First-principles data

RhCuZn2 (Fm-3m) | DFT (r2SCAN) | cell volume per atom: 13 Å³ per atom
Sr3CoRuO6 (C2/c) | r2SCAN+U | cell volume per atom: 14 Å³ per atom
CaC2As2 (P-1) | DFT (r2SCAN) | cell volume per atom: 18 Å³ per atom
YIrW3O12 (R-3) | DFT (r2SCAN) | cell volume per atom: 20 Å³ per atom
Ru3AlSb4 (P2/m) | r2SCAN+rVV10 | cell volume per atom: 19 Å³ per atom
SmAgUO5 (P21/c) | DFT (r2SCAN) | cell volume per atom: 15 Å³ per atom
LiNbO3-type FeScO3 | hybrid DFT (HSE06) | cell volume per atom: 11 Å³ per atom
SnMo2O6 (P21/c) | r2SCAN+U+rVV10 | cell volume per atom: 12 Å³ per atom